Computed values

Q: What does G₀W₀@r2SCAN, with spin-orbit coupling where it matters, at 300 K give for CsZn4P3 (P4/mmm) (start: r²SCAN, carriers: electrons)?
A: The n-type DOS effective mass m_d* at the G₀W₀ level is 0.63 m₀.